Relaxed structures from a DFT study of interstitial H near the interface of SiO2 on Si0.75Ge0.25(110) strained to Si

They can include metastable forms and reference structures, such as a clean host or a free molecule. Learned potentials proposed many of the starting structures, and made any amorphous part.

A periodic cell (Ge24H7O73Si128, net moment 1 μB), relaxed in r2SCAN:
232
Lattice="10.8886 0 0 0 11.5491 0 -0.1192 0.8476 31.2664" pbc="T T T"
Si 1.522 4.118 0.54
Si 1.499 0.334 0.62
Si 7.939 2.166 0.63
Si 7.974 6.083 0.631
Si 2.874 6.056 0.679
Si 1.467 7.912 0.656
Si 2.732 9.892 0.702
Si 6.639 0.219 0.846
Si 2.906 2.215 0.762
Si 6.689 4.14 0.833
Si 6.724 8.042 0.843
Si 8.085 9.942 0.81
Si 0.029 4.125 2.448
Si 0.012 0.309 2.506
Si 9.503 2.207 2.45
Si 9.504 6.028 2.462
Ge 0.021 7.956 2.572
Si 9.548 9.931 2.623
Si 4.04 6.055 2.709
Si 3.996 9.91 2.689
Si 5.353 0.254 2.775
Si 4.049 2.187 2.78
Ge 5.409 4.127 2.806
Ge 5.405 8.002 2.791
Si 1.246 0.272 4.541
Si 8.168 2.195 4.46
Si 1.292 4.16 4.483
Si 8.207 6.044 4.49
Si 6.79 0.292 4.611
Ge 2.62 2.2 4.641
Si 2.674 6.048 4.596
Si 1.306 7.944 4.608
Ge 2.65 9.903 4.63
Ge 8.191 9.907 4.601
Si 6.863 4.129 4.654
Si 6.833 7.947 4.667
Si 10.857 0.243 6.506
Ge 9.472 2.167 6.474
Ge -0.014 4.147 6.488
Si 5.476 4.141 6.55
Si 4.087 6.039 6.497
Si 9.502 6.084 6.462
Si -0.021 7.977 6.546
Si 5.463 0.255 6.553
Ge 4.082 2.205 6.586
Si 5.44 7.968 6.563
Si 4.087 9.896 6.555
Si 9.518 9.888 6.578
Ge 8.129 6.055 8.421
Ge 1.35 0.261 8.467
Si 6.794 0.259 8.483
Si 2.708 2.214 8.527
Si 8.129 2.183 8.46
Si 1.34 4.1 8.473
Si 6.779 4.096 8.487
Ge 2.723 6.043 8.465
Si 1.343 7.989 8.471
Si 6.754 7.999 8.517
Si 2.744 9.868 8.493
Si 8.15 9.892 8.495
Si 9.493 2.176 10.385
Si -0.009 4.073 10.4
Si 4.08 6.074 10.421
Ge 9.55 6.052 10.397
Si 0.022 8.01 10.425
Si 9.517 9.889 10.413
Si -0.03 11.81 10.433
Ge 5.411 11.805 10.44
Si 4.018 2.193 10.462
Ge 5.423 4.115 10.453
Si 5.435 7.976 10.469
Si 4.04 9.853 10.462
Si 8.142 2.178 12.316
Si 1.316 4.083 12.344
Ge 2.67 6.046 12.336
Si 2.687 2.175 12.392
Si 6.793 4.081 12.405
Ge 8.145 6.041 12.386
Si 1.311 8.007 12.4
Si 6.75 7.976 12.424
Si 2.71 9.889 12.409
Ge 8.171 9.883 12.391
Si 1.349 11.796 12.355
Si 6.787 11.82 12.394
Si 4.075 2.152 14.297
Ge 9.522 2.2 14.254
Si 0.008 4.135 14.294
Si 5.437 4.058 14.321
Ge 4.093 6.035 14.306
Si 9.533 6.052 14.319
Ge 0.026 11.77 14.349
Si 5.435 11.804 14.316
Si -0.021 7.968 14.35
Si 5.412 7.998 14.366
Si 4.044 9.903 14.37
Si 9.497 9.856 14.381
Si 1.463 4.064 16.146
Si 2.731 6.004 16.245
Ge 8.087 6.057 16.22
Si 8.069 9.882 16.246
Si 2.797 2.143 16.256
Ge 8.192 2.181 16.268
Si 6.744 4.09 16.266
Ge 1.344 7.962 16.338
Si 1.367 11.82 16.335
Si 6.758 11.807 16.26
Si 6.657 8.004 16.361
Si 2.74 9.911 16.365
Si 0.195 4.133 18.062
Si 9.557 5.905 18.061
Si 4.122 2.166 18.216
Si 9.644 2.285 18.181
Si 5.443 4.103 18.236
Si 4.014 5.97 18.194
Si 10.762 7.921 18.247
Si -0.055 11.78 18.233
Si 5.467 11.786 18.224
Si 8.985 9.434 18.336
Si 5.263 7.924 18.368
Si 4.009 9.967 18.385
H 7.984 8.413 18.787
H 3.189 2.151 19.384
O 8.633 2.735 19.404
O 8.645 5.487 19.38
O 1.034 4.276 19.492
O 3.053 5.973 19.534
O 6.462 11.74 19.538
O 6.401 4.114 19.587
O 8.826 10.532 19.585
O 0.764 11.431 19.604
O 6 7.613 19.831
O 3.115 10.28 19.751
Si 7.975 4.12 19.946
Si 1.893 5.296 20.422
Si 0.306 7.884 20.537
Si 7.535 10.973 20.468
Si 1.756 10.599 20.586
O 0.98 6.485 21.031
H 9.845 7.959 21.134
O 1.136 9.181 21.053
O 6.864 9.679 21.18
Si 6.164 8.224 21.311
O 8.248 4.12 21.514
O 8.06 12.014 21.574
O 2.519 4.488 21.656
O 1.931 11.473 21.925
O 4.709 8.376 22.024
O 7.005 7.235 22.302
O 3.1 2.094 22.588
O 4.955 3.991 22.601
Si 3.361 3.682 22.742
Si 8.723 4.611 22.957
O 9.199 6.168 23.016
Si 7.682 0.867 23.086
Si 2.068 0.981 23.143
O 6.58 2.03 23.122
O 9.957 3.718 23.463
Si 8.121 7.288 23.494
O 0.687 1.69 23.609
Si 4.499 8.391 23.629
Si 6.077 3.459 23.655
O 8.457 8.877 23.679
O 7.37 4.414 23.848
O 7.01 11.145 23.787
O 9.01 1.284 23.88
O 3.261 9.332 24.012
Si 10.215 2.3 24.203
O 4.131 6.905 24.194
O 2.918 4.061 24.264
O 5.875 8.91 24.317
Si 7.274 9.716 24.448
O 2.66 11.799 24.464
H 0.402 9.183 24.841
O 0.801 10.055 24.827
Si 2.392 10.288 24.987
O 5.332 3.348 25.096
O 7.836 6.862 25.052
Si 3.863 3.841 25.572
Si 3.595 6.747 25.723
O 10.185 2.569 25.809
O 1.993 7.03 25.808
O 7.654 9.963 25.999
O 10.294 7.186 26.125
O 9.093 4.902 26.338
O 3.945 5.282 26.311
Si 8.821 6.495 26.288
H 6.703 0.737 26.505
O 3.237 2.717 26.529
O 2.865 10.067 26.528
O 4.359 7.878 26.575
Si 0.817 7.061 26.916
Si 9.49 3.464 26.965
Si 6.793 10.916 27.01
O 5.33 10.292 27.163
Si 4.08 9.306 27.283
O 8.15 2.815 27.617
O 8.146 7.056 27.639
O 1.372 1.326 27.803
O 0.924 5.761 27.844
O 1.02 8.314 27.903
Si 2.649 2.297 27.96
O 10.483 3.621 28.236
O 7.476 10.896 28.476
O 9.866 12.043 28.554
O 2.184 3.639 28.746
O 9.687 9.441 28.714
O 3.749 1.496 28.84
Si 0.814 4.495 28.823
O 3.874 8.92 28.845
O 7.383 4.964 28.918
Si 7.465 3.365 28.982
Si 7.431 6.563 28.994
Si 0.539 12.139 28.97
O 5.944 2.844 29.064
O 5.926 7.163 29.078
Si 0.361 9.196 29.067
O 1.114 10.631 29.136
Si 8.94 10.825 29.106
Si 4.776 8.012 29.846
Si 4.815 2.071 29.911
O 8.318 2.923 30.302
O 8.325 6.99 30.291
O 0.657 1.346 30.399
O 0.57 4.928 30.363
O 0.48 8.526 30.531
O 3.787 7.006 30.646
O 8.886 10.914 30.713
O 5.531 0.909 30.777
H 3.558 10.754 30.83
O 4.015 3.058 30.914
O 5.528 9.018 30.862
H 5.595 5.039 30.983

A periodic cell (Ge24H7O73Si128, net moment 1 μB), relaxed in r2SCAN:
232
Lattice="10.8886 0 0 0 11.5491 0 -0.1192 0.8476 31.2664" pbc="T T T"
Si 1.488 0.33 0.622
Si 7.93 2.168 0.639
Si 1.507 4.104 0.552
Si 7.963 6.085 0.638
Si 2.861 6.046 0.68
Si 1.46 7.907 0.658
Si 2.722 9.89 0.707
Si 2.896 2.209 0.778
Si 6.678 4.141 0.841
Si 6.707 8.043 0.841
Si 8.072 9.941 0.808
Si 6.631 0.221 0.857
Si -0.001 0.31 2.508
Si 9.491 2.209 2.46
Si 0.014 4.127 2.459
Si 9.49 6.031 2.47
Ge 0.011 7.957 2.575
Si 9.535 9.931 2.623
Si 4.023 6.055 2.715
Si 3.983 9.912 2.696
Si 5.343 0.254 2.785
Si 4.04 2.187 2.793
Ge 5.396 4.129 2.814
Ge 5.389 8.002 2.792
Si 1.232 0.276 4.545
Si 8.154 2.2 4.47
Si 1.278 4.166 4.495
Si 8.192 6.05 4.498
Si 6.778 0.296 4.621
Si 2.661 6.053 4.608
Si 1.291 7.949 4.615
Ge 2.637 9.907 4.638
Ge 8.177 9.909 4.605
Ge 2.606 2.205 4.651
Si 6.849 4.135 4.664
Si 6.815 7.952 4.673
Si 10.842 0.25 6.512
Ge 9.46 2.177 6.485
Ge 10.86 4.158 6.5
Si 4.072 6.049 6.51
Si 9.487 6.094 6.469
Si 5.449 0.263 6.565
Ge 4.068 2.215 6.598
Si 5.461 4.151 6.562
Si 5.423 7.977 6.572
Si 10.854 7.984 6.554
Si 4.073 9.905 6.567
Si 9.504 9.895 6.584
Ge 8.112 6.071 8.426
Ge 1.334 0.275 8.475
Si 6.782 0.272 8.494
Si 2.691 2.228 8.537
Si 8.117 2.196 8.473
Si 1.324 4.115 8.486
Si 6.766 4.109 8.5
Ge 2.708 6.058 8.482
Si 1.329 8.007 8.481
Si 6.737 8.017 8.525
Si 2.73 9.884 8.506
Si 8.138 9.905 8.501
Si 9.483 2.195 10.399
Si -0.024 4.092 10.414
Si 4.073 6.096 10.439
Ge 9.541 6.074 10.396
Si 0.008 8.032 10.437
Si 9.504 9.911 10.415
Ge 5.396 11.823 10.447
Si 10.846 11.826 10.444
Si 4.003 2.208 10.47
Ge 5.405 4.129 10.467
Si 5.419 7.999 10.48
Si 4.027 9.874 10.47
Si 8.126 2.199 12.327
Si 2.672 2.195 12.402
Si 1.312 4.109 12.355
Si 6.77 4.1 12.422
Ge 2.668 6.073 12.36
Ge 8.12 6.062 12.375
Si 1.296 8.03 12.408
Si 6.729 8.002 12.436
Si 2.704 9.902 12.425
Ge 8.146 9.911 12.389
Si 1.34 11.811 12.363
Si 6.759 11.853 12.408
Si 4.039 2.189 14.322
Ge 9.527 2.225 14.25
Si 5.413 4.082 14.345
Si 0 4.165 14.301
Ge 4.09 6.076 14.341
Si 9.534 6.074 14.281
Si -0.042 7.996 14.348
Si 5.403 11.84 14.337
Si 5.411 8.044 14.398
Si 4.024 9.934 14.411
Si 9.476 9.879 14.376
Ge 0.016 11.783 14.359
Si 1.42 4.137 16.18
Ge 8.057 6.059 16.151
Si 2.744 2.19 16.277
Ge 8.193 2.195 16.265
Si 6.725 4.09 16.289
Si 2.715 6.06 16.278
Si 8.075 9.923 16.262
Si 6.735 11.829 16.268
Ge 1.305 8.005 16.355
Si 6.686 8.039 16.387
Si 2.736 9.942 16.412
Si 1.345 11.856 16.351
Si 9.558 6.001 17.949
Si 0.16 4.202 18.119
Si 4.075 2.163 18.226
Si 9.656 2.335 18.171
Si 5.382 4.099 18.235
Si 4.015 6.008 18.217
Si 9.404 9.988 18.165
Si 5.448 11.798 18.229
Si 10.682 8.011 18.264
Si -0.037 11.821 18.274
Si 5.326 7.933 18.369
Si 4.019 9.964 18.428
O 8.385 5.634 19.327
H 3.166 2.164 19.413
O 8.595 2.822 19.371
O 1.022 4.363 19.53
H 7.71 6.339 19.502
O 6.453 11.782 19.547
O 3.093 6.012 19.585
O 8.514 10.095 19.561
O 0.86 11.592 19.639
O 6.299 4.127 19.651
O 6.246 7.588 19.781
O 3.124 10.246 19.802
Si 7.861 4.098 19.973
Si 1.908 5.361 20.458
Si 0.264 7.934 20.547
Si 7.424 10.872 20.457
Si 1.764 10.651 20.599
O 1.001 6.565 21.044
O 1.038 9.272 21.033
H 9.821 7.948 21.189
Si 6.161 8.169 21.311
O 6.621 9.716 21.269
O 8.301 4.241 21.479
O 8.102 11.879 21.525
O 2.514 4.531 21.693
O 4.676 8.14 21.969
O 1.967 11.473 21.965
O 7.079 7.215 22.267
O 3.115 2.111 22.595
O 4.974 3.986 22.582
Si 3.374 3.699 22.749
Si 7.722 0.825 23.017
O 6.662 2.039 22.999
Si 8.754 4.622 22.974
O 9.245 6.17 23.063
Si 2.108 0.983 23.17
O 9.968 3.685 23.429
Si 8.154 7.297 23.503
Si 6.104 3.422 23.612
Si 4.471 8.309 23.576
O 0.736 1.692 23.662
O 8.448 8.894 23.66
O 9.06 1.238 23.795
O 7.384 4.399 23.822
O 7.001 11.167 23.781
O 3.247 9.281 23.928
Si 10.227 2.273 24.192
O 4.13 6.849 24.207
O 5.854 8.893 24.205
O 2.958 4.062 24.281
Si 7.237 9.716 24.409
O 2.719 11.769 24.464
H 0.393 9.198 24.827
O 0.818 10.056 24.77
Si 2.415 10.246 24.937
O 5.364 3.267 25.051
O 7.848 6.875 25.055
Si 3.916 3.799 25.572
O 10.129 2.545 25.79
Si 3.636 6.698 25.75
O 2.034 6.969 25.859
O 7.589 9.926 25.969
O 10.313 7.167 26.117
O 9.085 4.894 26.325
O 4.032 5.236 26.319
Si 8.832 6.492 26.293
H 6.696 0.721 26.482
O 3.275 2.684 26.527
O 2.872 9.983 26.472
O 4.418 7.847 26.563
Si 0.827 7.044 26.934
Si 9.467 3.451 26.96
Si 6.773 10.903 26.996
O 5.302 10.299 27.17
Si 4.087 9.269 27.269
O 8.129 2.812 27.62
O 8.159 7.051 27.644
O 1.374 1.319 27.789
O 0.889 5.763 27.886
O 1.02 8.317 27.893
Si 2.655 2.284 27.954
O 10.48 3.598 28.215
O 7.48 10.883 28.447
O 9.865 12.041 28.548
O 2.182 3.638 28.715
O 9.688 9.44 28.707
Si 0.8 4.471 28.83
O 3.861 8.882 28.826
O 3.742 1.487 28.851
O 7.385 4.963 28.913
Si 7.451 3.364 28.99
Si 7.434 6.561 28.999
Si 0.54 12.137 28.963
O 5.927 2.851 29.069
O 5.927 7.156 29.076
Si 0.362 9.195 29.063
O 1.117 10.629 29.124
Si 8.936 10.822 29.097
Si 4.769 7.996 29.847
Si 4.803 2.073 29.922
O 8.304 2.92 30.307
O 8.322 6.988 30.297
O 0.662 1.347 30.389
O 0.554 4.877 30.374
O 0.479 8.524 30.525
O 3.781 6.992 30.649
O 8.864 10.914 30.702
O 5.526 0.914 30.783
H 3.547 10.752 30.833
O 3.997 3.06 30.918
O 5.514 9.014 30.853
H 5.589 5.036 30.986

A periodic cell (Ge24H7O73Si128, charge +1), relaxed in r2SCAN:
232
Lattice="10.8886 0 0 0 11.5491 0 -0.1192 0.8476 31.2664" pbc="T T T"
Si 1.512 4.099 0.548
Si 1.494 0.329 0.614
Si 7.935 2.164 0.633
Si 7.967 6.082 0.636
Si 2.864 6.042 0.673
Si 1.465 7.905 0.654
Si 2.726 9.887 0.701
Si 2.903 2.206 0.772
Si 6.684 4.138 0.835
Si 6.712 8.041 0.836
Si 8.077 9.938 0.802
Si 6.636 0.218 0.853
Si 0.005 0.308 2.501
Si 9.496 2.207 2.454
Si 0.019 4.125 2.455
Si 9.496 6.029 2.466
Ge 0.016 7.955 2.571
Si 9.542 9.928 2.616
Si 4.028 6.052 2.708
Si 3.987 9.91 2.691
Si 5.348 0.251 2.781
Si 4.047 2.184 2.787
Ge 5.401 4.127 2.808
Ge 5.393 8 2.786
Si 1.237 0.275 4.538
Si 8.158 2.198 4.462
Si 1.284 4.163 4.488
Si 8.197 6.048 4.491
Si 6.784 0.293 4.615
Ge 2.611 2.203 4.643
Si 2.666 6.051 4.599
Si 1.298 7.948 4.609
Ge 2.641 9.906 4.632
Ge 8.182 9.908 4.596
Si 6.854 4.133 4.657
Si 6.822 7.951 4.664
Si 10.846 0.25 6.504
Ge 9.463 2.175 6.476
Ge -0.025 4.154 6.491
Si 4.077 6.047 6.501
Si 9.494 6.092 6.461
Si 10.859 7.984 6.548
Si 5.453 0.262 6.556
Ge 4.071 2.212 6.589
Si 5.465 4.148 6.553
Si 5.428 7.976 6.562
Si 4.077 9.904 6.559
Si 9.508 9.894 6.575
Ge 8.116 6.067 8.415
Ge 1.338 0.273 8.467
Si 6.786 0.271 8.486
Si 2.696 2.226 8.529
Si 8.12 2.195 8.463
Si 1.328 4.111 8.477
Si 6.77 4.106 8.491
Ge 2.71 6.054 8.469
Si 1.332 8.001 8.476
Si 6.744 8.011 8.516
Si 2.731 9.88 8.498
Si 8.14 9.903 8.491
Si 9.481 2.193 10.391
Si -0.02 4.091 10.407
Si 4.071 6.089 10.426
Ge 9.537 6.067 10.388
Si 0.008 8.025 10.43
Si 9.505 9.907 10.409
Ge 5.398 11.822 10.44
Si 10.847 11.826 10.434
Si 4.005 2.208 10.464
Ge 5.411 4.128 10.459
Si 5.42 7.993 10.468
Si 4.029 9.87 10.467
Si 8.126 2.198 12.322
Ge 2.667 6.069 12.347
Si 2.672 2.195 12.395
Si 1.311 4.107 12.35
Si 6.773 4.099 12.418
Ge 8.124 6.059 12.371
Si 1.302 8.027 12.406
Si 6.738 8 12.421
Si 2.7 9.907 12.417
Ge 8.149 9.91 12.38
Si 1.337 11.813 12.357
Si 6.761 11.845 12.401
Si 4.032 2.187 14.318
Ge 9.515 2.222 14.254
Si 5.415 4.078 14.342
Si 0 4.159 14.297
Ge 4.085 6.068 14.332
Si 9.527 6.071 14.285
Si 5.401 11.841 14.326
Si -0.036 7.991 14.353
Si 5.406 8.038 14.372
Si 4.02 9.931 14.394
Si 9.479 9.876 14.363
Ge 0.015 11.785 14.351
Si 1.41 4.127 16.187
Ge 8.084 6.041 16.176
Si 2.741 2.191 16.277
Ge 8.197 2.201 16.274
Si 6.725 4.092 16.287
Si 2.708 6.05 16.265
Si 6.718 8.023 16.338
Si 8.084 9.93 16.257
Si 6.745 11.838 16.252
Ge 1.289 7.982 16.372
Si 2.709 9.924 16.396
Si 1.337 11.858 16.354
Si 0.151 4.227 18.125
Si 9.465 5.98 18.074
Si 4.075 2.18 18.229
Si 9.64 2.354 18.197
Si 4.002 5.982 18.212
Si 5.261 7.946 18.243
Si 9.408 9.983 18.171
Si 5.457 11.824 18.216
Si 5.409 4.101 18.256
Si 10.657 7.988 18.272
Si -0.047 11.833 18.286
Si 4.011 9.999 18.414
O 8.371 5.643 19.323
H 3.174 2.162 19.42
O 8.569 2.838 19.368
O 1.043 4.366 19.52
O 6.453 11.791 19.533
O 3.095 6.032 19.581
O 8.495 10.081 19.552
O 0.867 11.59 19.635
O 6.303 4.138 19.662
H 6.969 6.864 19.666
O 6.265 7.554 19.802
O 3.132 10.251 19.788
Si 7.893 4.185 19.947
Si 7.422 10.885 20.445
Si 1.915 5.364 20.462
Si 0.271 7.938 20.555
Si 1.773 10.656 20.602
O 1.006 6.567 21.044
O 1.063 9.27 21.026
H 9.831 7.967 21.2
O 6.584 9.72 21.224
Si 6.165 8.19 21.398
O 8.305 4.237 21.477
O 8.1 11.87 21.52
O 2.536 4.539 21.688
O 4.664 8.123 21.969
O 1.99 11.479 21.957
O 7.098 7.214 22.276
O 3.126 2.118 22.59
O 4.988 3.992 22.583
Si 3.39 3.704 22.753
Si 7.729 0.827 23.018
O 6.669 2.037 23.003
Si 8.765 4.615 22.963
O 9.261 6.167 23.063
Si 2.122 0.99 23.17
O 9.98 3.681 23.425
Si 8.184 7.289 23.522
Si 6.119 3.426 23.613
Si 4.455 8.303 23.591
O 0.746 1.69 23.656
O 8.453 8.893 23.658
O 9.075 1.229 23.782
O 7.399 4.401 23.823
O 7.01 11.159 23.768
O 3.24 9.283 23.927
Si 10.236 2.27 24.188
O 4.126 6.842 24.209
O 5.859 8.89 24.167
O 2.971 4.065 24.283
Si 7.241 9.714 24.411
O 2.733 11.77 24.459
O 0.815 10.074 24.764
H 0.371 9.233 24.893
Si 2.411 10.254 24.942
O 5.375 3.269 25.05
O 7.859 6.875 25.065
Si 3.929 3.798 25.576
O 10.132 2.536 25.785
Si 3.643 6.693 25.761
O 2.043 6.963 25.871
O 7.576 9.917 25.971
O 10.322 7.166 26.119
O 9.097 4.888 26.327
O 4.047 5.234 26.325
Si 8.845 6.484 26.303
H 6.704 0.721 26.474
O 3.285 2.681 26.526
O 4.43 7.856 26.549
O 2.868 9.979 26.473
Si 0.833 7.039 26.942
Si 9.475 3.442 26.958
Si 6.77 10.906 26.997
O 5.295 10.311 27.17
Si 4.088 9.271 27.269
O 8.134 2.807 27.616
O 8.17 7.047 27.649
O 1.381 1.314 27.785
O 0.888 5.759 27.893
O 1.025 8.315 27.897
Si 2.661 2.28 27.952
O 10.488 3.585 28.213
O 7.481 10.883 28.445
O 9.869 12.04 28.543
O 2.188 3.633 28.715
O 9.69 9.439 28.703
Si 0.803 4.461 28.83
O 3.865 8.873 28.822
O 3.746 1.482 28.851
O 7.391 4.958 28.915
Si 7.457 3.358 28.986
Si 7.44 6.555 29.001
Si 0.544 12.136 28.958
O 5.933 2.845 29.067
O 5.933 7.152 29.074
Si 0.363 9.194 29.064
O 1.119 10.627 29.126
Si 8.94 10.823 29.093
Si 4.774 7.99 29.843
Si 4.809 2.068 29.919
O 8.311 2.914 30.304
O 8.328 6.984 30.299
O 0.665 1.347 30.385
O 0.554 4.865 30.375
O 0.476 8.524 30.527
O 3.786 6.986 30.646
O 8.868 10.914 30.698
O 5.529 0.909 30.783
H 3.557 10.748 30.831
O 4.007 3.057 30.917
O 5.517 9.01 30.851
H 5.591 5.035 30.984

A periodic cell (Ge24H7O73Si128, charge +1), relaxed in r2SCAN:
232
Lattice="10.8886 0 0 0 11.5491 0 -0.1192 0.8476 31.2664" pbc="T T T"
Si 1.512 4.103 0.548
Si 1.494 0.328 0.615
Si 7.934 2.163 0.63
Si 7.968 6.08 0.632
Si 2.865 6.044 0.675
Si 1.466 7.905 0.65
Si 2.727 9.887 0.699
Si 6.636 0.216 0.85
Si 2.901 2.207 0.769
Si 6.684 4.137 0.833
Si 6.716 8.039 0.842
Si 8.078 9.937 0.805
Si 0.006 0.306 2.502
Si 9.498 2.205 2.451
Si 0.021 4.123 2.455
Si 9.498 6.027 2.462
Ge 0.017 7.954 2.567
Si 9.544 9.927 2.618
Si 4.031 6.051 2.709
Si 3.99 9.908 2.688
Si 5.349 0.25 2.778
Si 4.047 2.183 2.784
Ge 5.402 4.124 2.806
Ge 5.395 7.998 2.791
Si 1.239 0.272 4.537
Si 8.161 2.195 4.458
Si 1.286 4.16 4.486
Si 8.2 6.045 4.487
Si 6.786 0.291 4.611
Ge 2.613 2.2 4.64
Si 2.667 6.048 4.598
Si 1.3 7.945 4.604
Ge 2.644 9.903 4.629
Ge 8.184 9.905 4.596
Si 6.857 4.13 4.652
Si 6.825 7.948 4.666
Si 10.848 0.245 6.502
Ge 9.466 2.17 6.472
Si 5.468 4.144 6.547
Ge -0.022 4.15 6.489
Si 4.081 6.043 6.497
Si 9.497 6.088 6.457
Si 10.861 7.98 6.542
Si 5.456 0.258 6.553
Ge 4.075 2.208 6.583
Si 5.432 7.972 6.563
Si 4.081 9.9 6.554
Si 9.511 9.89 6.573
Ge 8.119 6.061 8.41
Ge 1.344 0.267 8.461
Si 6.789 0.266 8.482
Si 2.7 2.22 8.522
Si 8.124 2.189 8.46
Si 1.334 4.106 8.473
Si 6.773 4.101 8.484
Ge 2.715 6.049 8.465
Si 1.338 7.995 8.466
Si 6.746 8.005 8.517
Si 2.736 9.874 8.491
Si 8.142 9.897 8.489
Si 9.488 2.187 10.386
Si -0.013 4.085 10.404
Ge 5.413 4.122 10.449
Si 4.075 6.083 10.421
Ge 9.544 6.06 10.379
Si 0.014 8.018 10.417
Si 9.512 9.9 10.403
Si -0.037 11.819 10.426
Ge 5.402 11.814 10.437
Si 4.009 2.2 10.456
Si 5.426 7.986 10.472
Si 4.033 9.862 10.461
Si 8.131 2.19 12.313
Si 1.318 4.099 12.349
Ge 2.675 6.063 12.346
Si 1.339 11.803 12.348
Si 2.675 2.182 12.384
Si 6.78 4.091 12.402
Ge 8.13 6.05 12.359
Si 1.307 8.017 12.392
Si 6.745 7.992 12.427
Si 2.705 9.899 12.411
Ge 8.158 9.9 12.374
Si 6.773 11.834 12.393
Si 4.051 2.165 14.291
Ge 9.512 2.214 14.252
Si 0.005 4.144 14.299
Si 5.414 4.064 14.316
Ge 4.105 6.067 14.322
Si 9.526 6.053 14.281
Si -0.051 7.983 14.325
Ge 0.015 11.784 14.341
Si 5.423 11.825 14.32
Si 5.432 8.036 14.392
Si 4.035 9.92 14.379
Si 9.479 9.876 14.366
Ge 8.004 6.033 16.12
Si 1.467 4.097 16.153
Si 2.787 2.163 16.256
Ge 8.191 2.19 16.272
Si 6.692 4.058 16.275
Si 2.754 6.021 16.27
Ge 1.338 7.962 16.291
Si 8.089 9.912 16.264
Si 6.742 11.82 16.269
Si 1.362 11.852 16.322
Si 6.684 8.032 16.404
Si 2.728 9.93 16.378
Si 9.398 5.734 17.976
Si 0.243 4.189 18.099
H 9.485 7.373 18.058
Si 4.089 2.16 18.227
Si 9.649 2.353 18.188
Si 4.035 5.992 18.228
Si 9.423 10.096 18.17
Si 5.445 11.788 18.234
Si 5.413 4.086 18.269
Si -0.059 8.19 18.253
Si 0.014 11.889 18.266
Si 5.297 7.94 18.39
Si 3.997 9.96 18.4
O 8.545 5.432 19.326
H 3.151 2.148 19.39
O 8.618 2.714 19.421
O 1.039 4.36 19.532
O 6.442 11.738 19.544
O 6.351 4.046 19.636
O 3.075 6.031 19.567
O 8.555 10.143 19.568
O 0.876 11.627 19.641
O 6.116 7.668 19.811
O 3.09 10.227 19.764
Si 7.924 4.069 19.983
Si 1.917 5.367 20.467
Si 7.437 10.878 20.483
Si 0.248 7.939 20.576
Si 1.766 10.668 20.605
O 0.99 6.572 21.028
O 1.008 9.294 21.017
H 9.777 7.938 21.135
Si 6.122 8.193 21.343
O 6.671 9.716 21.3
O 8.278 4.138 21.521
O 8.094 11.914 21.527
O 2.528 4.554 21.698
O 4.639 8.228 22.003
O 1.991 11.473 21.967
O 7.005 7.215 22.302
O 3.108 2.127 22.581
O 4.974 4.001 22.597
Si 3.38 3.71 22.763
Si 7.716 0.847 23.029
O 6.628 2.033 23.022
Si 8.744 4.611 22.981
O 9.203 6.173 23.024
Si 2.111 0.999 23.175
O 9.99 3.725 23.463
Si 8.114 7.285 23.505
O 0.729 1.699 23.642
Si 6.101 3.429 23.632
Si 4.455 8.348 23.616
O 8.43 8.879 23.664
O 9.054 1.281 23.79
O 7.026 11.171 23.788
O 7.388 4.389 23.855
O 3.219 9.3 23.98
Si 10.234 2.296 24.197
O 4.124 6.872 24.217
O 5.838 8.926 24.243
O 2.949 4.067 24.288
Si 7.241 9.722 24.424
O 2.718 11.795 24.473
O 0.799 10.112 24.809
H 0.348 9.28 24.964
Si 2.398 10.283 24.979
O 5.351 3.278 25.066
O 7.836 6.86 25.06
Si 3.906 3.811 25.585
O 10.147 2.544 25.799
Si 3.622 6.711 25.757
O 2.019 6.969 25.854
O 7.602 9.934 25.982
O 10.304 7.175 26.12
O 9.095 4.893 26.333
O 4.02 5.249 26.327
Si 8.828 6.488 26.294
H 6.699 0.725 26.495
O 3.263 2.696 26.537
O 2.86 10.024 26.512
O 4.388 7.864 26.577
Si 0.818 7.042 26.934
Si 9.475 3.449 26.963
Si 6.776 10.906 27.006
O 5.305 10.301 27.177
Si 4.078 9.287 27.287
O 8.132 2.811 27.616
O 8.155 7.049 27.644
O 1.372 1.319 27.794
O 0.883 5.763 27.889
O 1.02 8.316 27.892
Si 2.649 2.288 27.962
O 10.478 3.594 28.227
O 7.475 10.882 28.462
O 9.863 12.038 28.55
O 2.178 3.637 28.733
O 9.687 9.436 28.708
Si 0.796 4.472 28.835
O 3.861 8.896 28.845
O 3.738 1.487 28.856
O 7.381 4.96 28.921
Si 7.454 3.361 28.984
Si 7.432 6.559 28.997
Si 0.536 12.135 28.964
O 5.931 2.843 29.068
O 5.928 7.16 29.08
Si 0.361 9.193 29.063
O 1.113 10.627 29.134
Si 8.936 10.819 29.099
Si 4.771 7.999 29.849
Si 4.807 2.068 29.919
O 8.308 2.916 30.303
O 8.324 6.985 30.296
O 0.657 1.345 30.393
O 0.549 4.883 30.379
O 0.48 8.519 30.525
O 3.786 6.988 30.651
O 8.875 10.908 30.707
O 5.526 0.908 30.784
H 3.559 10.751 30.831
O 4.009 3.058 30.921
O 5.515 9.011 30.865
H 5.588 5.035 30.985
